Within HSE06-D3(BJ) on r2SCAN+rVV10 geometries, an antiparallel bilayer of PtS2 on GaS sliding from AbbA BaC to AbbA CbA stacking (sites lettered from the bottom, anions in capitals, strained to a common lattice) (remark: not checked against measurements) is found to have an electrostatic potential step change (top − bottom, in vacuum) of -79.0 mV and a 2D ferroelectric polarization (half the magnitude of the out-of-plane dipole change per area on switching) of 0.350 pC/m.
antiparallel BL ZrSe₂ in the AbC AcB → AbC BaC sliding transition (under a vertical pressure of 8 GPa, sites lettered from the bottom, anions in capitals) was studied in HSE06-D3(BJ) on r2SCAN+rVV10 geometries (remark: not checked against measurements), where its electrostatic potential step change (top − bottom, in vacuum) equals -104.3 mV and its 2D ferroelectric polarization (half the magnitude of the out-of-plane dipole change per area on switching) equals 0.462 pC/m.
PtS₂ on HfS₂ (antiparallel heterobilayer, AbC AcB → AbC BaC sliding) (sites lettered from the bottom, anions in capitals, strained to a common lattice) was studied in HSE06-D3(BJ) on r2SCAN+rVV10 geometries (remark: not checked against measurements), where its electrostatic potential step change (top − bottom, in vacuum) equals -101.5 mV and its 2D ferroelectric polarization (half the magnitude of the out-of-plane dipole change per area on switching) equals 0.449 pC/m.
a bilayer of α-In2Se3-type Ga2Se3 (fourfold side down) sliding from AbBcA BcCaB to AbBcA CaAbC stacking (sites lettered from the bottom, anions in capitals) was studied in HSE06-D3(BJ) on r2SCAN+rVV10 geometries (remark: not checked against measurements), where its electrostatic potential step change (top − bottom, in vacuum) equals -13.2 mV and its 2D ferroelectric polarization (half the magnitude of the out-of-plane dipole change per area on switching) equals 0.058 pC/m.
bilayer α-In₂Se₃ (tetrahedral sides facing away from each other) sliding from AbBcA BaCcB to AbBcA CbAaC stacking (sites lettered from the bottom, anions in capitals) was studied in HSE06-D3(BJ) on r2SCAN+rVV10 geometries (remark: not checked against measurements; a layer's own planes slip at some shifts, so it may keep its form only by symmetry), where its electrostatic potential step change (top − bottom, in vacuum) equals -26.5 mV and its 2D ferroelectric polarization (half the magnitude of the out-of-plane dipole change per area on switching) equals 0.117 pC/m.
Within HSE06-D3(BJ) on r2SCAN+rVV10 geometries, a parallel bilayer of MoS2 sliding from AbA BcB to AbA CaC stacking (at -4% biaxial strain, sites lettered from the bottom, anions in capitals) (remark: not checked against measurements) is found to have an electrostatic potential step change (top − bottom, in vacuum) of 75.4 mV and a 2D ferroelectric polarization (half the magnitude of the out-of-plane dipole change per area on switching) of 0.334 pC/m.
Within LDA, a parallel bilayer of HfS2 on H-MoTe2 sliding from AbA BcA to AbA CaB stacking (sites lettered from the bottom, anions in capitals, strained to a common lattice) (remark: not checked against measurements; rough, as the gap is nearly or fully closed) is found to have an electrostatic potential step change (top − bottom, in vacuum) of 13.1 mV, a 2D ferroelectric polarization (half the magnitude of the out-of-plane dipole change per area on switching) of 0.058 pC/m, a sliding barrier (out of AbA BcA stacking) of 47.68 meV per unit cell, a sliding barrier per area (out of AbA BcA stacking) of 4.466 meV/Å², an interlayer sliding barrier starting from the AbA CaB configuration of 0.89 meV per unit cell and a peak interlayer shear stress (out of AbA BcA stacking) of 753 MPa.
Within HSE06-D3(BJ) on r2SCAN+rVV10 geometries, parallel-stacked bilayer BN sliding from the Ab Bc to the Ab Ca configuration (at +4% biaxial strain, sites lettered from the bottom, anions in capitals) (remark: not checked against measurements) is found to have an electrostatic potential step change (top − bottom, in vacuum) of -269.4 mV and a 2D ferroelectric polarization (half the magnitude of the out-of-plane dipole change per area on switching) of 1.193 pC/m.
R-type 2L-WS₂ in a sliding-induced stacking transition from AbA BcB to AbA CaC (under a vertical pressure of 4 GPa, sites lettered from the bottom, anions in capitals) was studied in HSE06-D3(BJ) on r2SCAN+rVV10 geometries (remark: not checked against measurements), where its electrostatic potential step change (top − bottom, in vacuum) equals 196.4 mV and its 2D ferroelectric polarization (half the magnitude of the out-of-plane dipole change per area on switching) equals 0.870 pC/m.
a bilayer of WSSe (Se-W-S from the bottom) on WSSe (S-W-Se from the bottom) sliding from AbA BcB to AbA CaC stacking (sites lettered from the bottom, anions in capitals) was studied in HSE06-D3(BJ) on r2SCAN+rVV10 geometries (remark: not checked against measurements), where its electrostatic potential step change (top − bottom, in vacuum) equals 66.3 mV and its 2D ferroelectric polarization (half the magnitude of the out-of-plane dipole change per area on switching) equals 0.294 pC/m.